Calculated properties

| Compound | Symmetry | System | Theory | Remark | Result |
|---|---|---|---|---|---|
| magnesium-doped GaSb (10^20.4 cm⁻³) codoped with oxygen (10^15 cm⁻³) and grown at T = 475 °C with anion share 0.9 | - | - | VASP (PBEsol with hybrid band edges) | - | log₁₀(p/cm⁻³) 19.75; log10 of the compensating charge concentration in cm⁻³ 19.82; solute supersaturation Δμ 1.36 eV |
| CaDyNi4 | F-43m | - | r2SCAN | 4f levels left out | calculated band-gap energy 0.0 eV |
| Hg2GeO4 | Fddd | - | HSE06 | - | calculated band-gap energy 2.3 eV |
| Pd2PtSn3 | P63/mcm | (11-20) surface | PET-MAD | - | MLIP molecular adsorption energy of CH4 (MLIP-relaxed structures) -0.15 eV; co-adsorption energy of neighbouring CH4 fragments from a machine-learning interatomic potential at its own optimised geometries 1.34 eV |
| Ba in 10 nm of Ga23In13N36 | - | - | VASP (HSE06 on PBE+U geometries) | - | energy of the defect level above the VB edge 1.027 eV; electron-capture barrier energy 0.112 eV; decimal logarithm of the non-radiative Shockley–Read–Hall lifetime -8.61 s; log10 of the internal quantum efficiency (IQE) at 10 A/cm² -1.25 % |
| Rb2SnO2 | P21/c | - | HSE06 | - | calculated direct band gap 2.77 eV |
| Ba2PdAu | P21/m | (001)-oriented surface | learned potential, on a structure that it relaxed and DFT didn't | - | machine-learning force field (MLFF) adsorption energy ΔE_ads of H at a geometry relaxed only with the MLFF -0.33 eV; machine-learning force field (MLFF) adsorption energy ΔE_ads of O at a geometry relaxed only with the MLFF -0.89 eV; OH adsorption energy E_ads by machine-learned force field (MLFF-optimised geometry, not re-optimised with DFT) -1.5 eV |
| STF-type SiGeO4 at 375 K and 6 bar | - | 10% SF6 in N2 | VASP (PBE-D3) | - | sorption selectivity 252 |
| SnSe with 10^19.08 sodium dopant atoms per cubic centimetre, synthesized at 570 °C with the anion share set to 1 | - | - | HSE (33% exact exchange) defect energies in mass action | in holes, at the solubility limit | log10 of the maximum achievable doping in cm⁻³ 19.82 |
| cubic SrCrO3 | - | - | r²SCAN+U | - | formation enthalpy -2.6 eV atom⁻¹ |
| BaCoN | P4/mmm | - | r²SCAN+rVV10 | - | ρ 5.96 g/cm3; E_coh per atom 4.57 eV atom⁻¹; electronic density of states at the Fermi level N(EF) 0.24 per eV per atom |
| PbMgGe2Cl14 | P-3 | - | vdW-DF-cx | - | atomic volume 31 Å³ per atom |